Computed values

r2SCAN with HSE06 band edges run on Cs2PtC2 in P-3m1, interstitial H finished: number of unpaired electrons per defect of charge +1 = 0.00, number of unpaired electrons per defect of charge 0 = 1, number of unpaired electrons per defect of charge -1 = 0.00